Simulation summary

Crystal, Method, Remark, Result
Im-3m Na(110) on R-3m CaCN2(01-12), r2SCAN+rVV10, this method failed a lab check: work of separation, W_sep 0.326 J m⁻²
Ba2HfS4(001) (I4/mmm) deposited on ferric oxide (10-11) (R-3c), r2SCAN+rVV10, -, W_sep 0.900 J m⁻²; shortest interfacial contact distance 2.33 angstrom; interface dipole -2.05 eV
Amm2 KNbO3(010) on P21/m In6S7(100), r2SCAN+rVV10, -, W_sep 0.700 J m⁻²; shortest interfacial contact distance 2.14 angstrom; interface dipole -0.0634 eV
nickel monoaluminide (110) (Pm-3m) deposited on hafnium nitride (100) (Fm-3m), r2SCAN+rVV10, -, W_sep 2.42 J m⁻²; shortest interfacial contact distance 1.99 angstrom; V_CPD 2.74 eV
P63mc Ru7B3(0001) on Pmn21 Cu2HgSiS4(010), r2SCAN+rVV10, this method failed a lab check: work of separation, W_sep 2.17 J m⁻²
BaMg2As2(0001) (P-3m1) deposited on potassium fluoride (100) (Fm-3m), r2SCAN+rVV10, -, W_sep 0.606 J m⁻²; shortest interfacial contact distance 2.05 angstrom; interface dipole 3.10 eV
molybdenum ditelluride (0001) (P63/mmc) deposited on sodium sulfide (111) (Fm-3m), r2SCAN+rVV10, -, W_sep 0.256 J m⁻²; shortest interfacial contact distance 3.17 angstrom; interface dipole 0.573 eV
R3m InSe(0001) on I4/mmm Pr2O2Te(101), r2SCAN+rVV10, -, W_sep 0.374 J m⁻²; shortest interfacial contact distance 3.25 angstrom; interface dipole 0.880 eV
I41/amd Sn(100) on Cmc21 WP2(010), r2SCAN+rVV10, -, W_sep 1.17 J m⁻²; shortest interfacial contact distance 2.67 angstrom; V_CPD -0.990 eV
F-43m GaAs(111)B on R-3m GaGeTe(0001), r2SCAN+rVV10, -, W_sep 0.362 J m⁻²; shortest interfacial contact distance 2.72 angstrom; interface dipole 0.895 eV
zirconium silicon sulfide (001) (P4/nmm) deposited on copper(100) (Fm-3m), r2SCAN+rVV10, -, W_sep 1.51 J m⁻²; shortest interfacial contact distance 2.36 angstrom; V_CPD 0.166 eV
gadolinium vanadate (110) (I41/amd) deposited on Ba2HfS4(001) (I4/mmm), r2SCAN+rVV10, -, W_sep 0.801 J m⁻²; shortest interfacial contact distance 2.65 angstrom; interface dipole 1.33 eV
Hf5Ge3(10-11) (P63/mcm) deposited on titanium disilicide (111) (Fddd), r2SCAN+rVV10, -, W_sep 3.32 J m⁻²; shortest interfacial contact distance 2.41 angstrom; V_CPD -1.05 eV
magnesium(0001) (P63/mmc) deposited on niobium ditelluride (20-1) (C2/m), r2SCAN+rVV10, -, W_sep 0.701 J m⁻²; shortest interfacial contact distance 2.93 angstrom; V_CPD -1.19 eV
nickel monoaluminide (110) (Pm-3m) deposited on zirconium molybdate (001) (C2/c), r2SCAN+rVV10, this method failed a lab check: work of separation, W_sep 1.10 J m⁻²
"pentamolybdenum trisilicide (101) (I4/mcm) deposited on molybdenum dioxide (101) (P42/mnm), coincidence cell 2", r2SCAN+rVV10, -, W_sep 3.16 J m⁻²; shortest interfacial contact distance 1.77 angstrom
CaMg2As2(0001) (P-3m1) deposited on bismuth selenide (0001) (R-3m), r2SCAN+rVV10, -, W_sep 0.621 J m⁻²; shortest interfacial contact distance 2.73 angstrom; interface dipole -1.06 eV
lanthanum oxyorthosilicate (−101) (X1 oxyorthosilicate structure)/chromium(110) interface, r2SCAN+rVV10, this method failed a lab check: a work of adhesion's change between two substrates, W_sep 1.50 J m⁻²; adhesion energy Wad (capped at twice the metal's surface energy) 1.50 J m⁻²; contact angle (CA) 121 deg
P4/mmm MnPd(110) on I4/mmm VNi3(101), r2SCAN+rVV10, -, W_sep 4.10 J m⁻²; shortest interfacial contact distance 2.27 angstrom; V_CPD -0.418 eV
KAs(001) (P212121) deposited on iron(II) fluoride (110) (P42/mnm), r2SCAN+rVV10, -, W_sep 0.541 J m⁻²; shortest interfacial contact distance 2.56 angstrom; interface dipole -1.79 eV
SrPd5(0001) (P6/mmm) deposited on palladium(111) (Fm-3m), r2SCAN+rVV10, -, W_sep 3.45 J m⁻²; shortest interfacial contact distance 2.70 angstrom; V_CPD -0.277 eV
calcium iodide (0001) (P-3m1) deposited on lanthanum oxytelluride (101) (I4/mmm), r2SCAN+rVV10, -, W_sep 0.234 J m⁻²; shortest interfacial contact distance 3.53 angstrom; interface dipole 0.191 eV
dirhodium phosphide (100) (Fm-3m) deposited on tantalum nitride (100) (Fm-3m), r2SCAN+rVV10, -, W_sep 3.76 J m⁻²; shortest interfacial contact distance 2.29 angstrom; V_CPD 1.48 eV
P63/m Ti3Se4(10-10) on Fm-3m Cu(110), r2SCAN+rVV10, -, W_sep 1.69 J m⁻²; shortest interfacial contact distance 2.53 angstrom; V_CPD -0.896 eV